Simulation summary

| crystal | symmetry | case | functional | remark | result |
|---|---|---|---|---|---|
| mercury tungstate | Cmcm | - | DFT (PBEsol) | - | lowest q = 0 optical phonon frequency ν_opt (minus sign if imaginary) -144.8 cm^-1; orientationally averaged electronic relative permittivity εr,∞ 9.200; static refractive index n(0) averaged over directions 3.033 |
| HfAu₂Cs₂Se₄ | C222 | - | LMBJ | - | calculated energy gap 1.70 eV |
| Al₇NiCu₂Ru₄ | C2/m | - | DFT (PBEsol) | - | crystal density 7.184 g/cm³; nearest-neighbor distance averaged over all atoms 2.510 Å; a-axis lattice constant 12.93 Å; lattice constant b 4.097 Å; lattice constant c 8.737 Å; lattice parameter β (conventional cell) 128.9 degrees |
| GaCdTiMg | Pmmm | -0.5% biaxial strain in the (010) plane | vdW-DF2 | - | mean atomic volume 19.2 Å³ per atom |
| CuSbN₂ | I4̄2d | - | vdW-DF2 | - | lowest q = 0 optical phonon frequency ν_opt (minus sign if imaginary) 75.06 cm^-1 |
| PtHf₂Se₃Te₃ | Cm | +0.8% uniaxial strain along [100] | HSE06+D3 | - | calculated lowest direct band-gap energy E_dir 0.887 eV; strain energy 0.043 meV per atom; uniaxial stress (tension positive) 0.127 GPa |
| Hf2VGe2 | P4/mbm | - | DFT (PBEsol) | - | formation energy -0.65 eV/atom |
| Co₂MnB₄ | Immm | spins up-down-up-down | hybrid DFT (HSE06) | - | magnetic moment per atom 0.00 Bohr magnetons per atom |
| AlIn₅Sb₆ | C222 | - | DFT (r2SCAN) | - | formation energy -0.24 eV/atom |
| GaIn₅Se₆ | Cm | +1% biaxial strain in the (001) plane | DFT (LDA) | doubtful: the gap is so narrow that the bands may be crossed or inverted | calculated energy gap 0.13 eV |
| In₅AuLa | P4/mmm | - | DFT (PBEsol) | - | density of states N(E) averaged over approximately EF ± 0.2 eV 0.414 states/eV per atom; Hill shear modulus 27.84 GPa; E_Hill 73.03 GPa; elastic stiffness coefficient c11 111.1 GPa; elastic stiffness coefficient c12 34.78 GPa; elastic stiffness coefficient c13 45.93 GPa |
| InAu₆Ge | I4/mmm | - | DFT (r2SCAN) | - | density of states N(E) averaged over approximately EF ± 0.2 eV 0.299 states/eV per atom |
| TaSn₂MnO₈ | Cmmm | - | hybrid DFT (HSE06) | - | magnetic moment per atom 0.33 Bohr magnetons per atom |
| Hg3SnS4 | Pm-3m | - | PET-MAD-S 1.6 (machine-learned potential) | - | lowest q = 0 optical phonon frequency ν_opt (minus sign if imaginary) -36.50 cm^-1 |
| Al₂CuRu₃ | P3m1 | - | DFT (PBEsol) | - | lowest q = 0 optical phonon frequency ν_opt (minus sign if imaginary) 59.22 cm^-1 |
| Zn₅Be₂S₇ | R3m | +1% biaxial strain in the (0001) plane | PET-MAD-S 1.6 (machine-learned potential) | - | mean atomic volume 18.4 Å³ per atom |